When the dissociation of adsorbed CH$_3$CH(CH$_2$)NCH into adsorbed CH$_3$CH(CH)NCH and H on the Al/Co-terminated CoAl(110) surface is calculated with r2SCAN+rVV10//rev-vdW-DF2 (remark: the same calculation in rev-vdW-DF2 missed its lab check; the slab's lower magnetic state isn't used), the activation barrier from the adsorbed reactant is 0.64 eV.

When an O atom (bonded to 1 In, 1 Ga and 2 Zn; 2.97 Å from the defect) at an O vacancy holding two H (charge 0; as two H on metals; the missing O was bonded to 1 In, 1 Ga and 2 Zn; nearest metals Ga at 1.9 Å, Zn at 2.1 Å, Zn at 3.1 Å, In at 3.3 Å and In at 3.4 Å) in a-InGaZnO$_4$ obtained at a quenching rate of 270 K ps⁻¹ is calculated with LAK on r2SCAN geometries (remark: such values missed their lab check; a learned potential made the glass; includes a lasting rearrangement of the glass; the sign means little, as η is near 1), the quadrupole coupling C_Q of ¹⁷O is 3.50 MHz.